According to vdW-DF-cx, ZrMoSe3Te (P3m1, #156) has an average volume per atom of 23.4 Å³/atom.

At the PBEsol level, TaAl (Cmmm, #65) shows an average volume per atom of 16.4 Å³/atom.